DFT results

Task: estimate the r²SCAN+rVV10 result for USb (Pm-3m).
Answer: spectral reflectance R(λ) at 450 nm 42 %, spectral reflectance R(λ) at 550 nm 51 %, spectral reflectance R(λ) at 633 nm 51 % and spectral reflectance R(λ) at 650 nm 51 %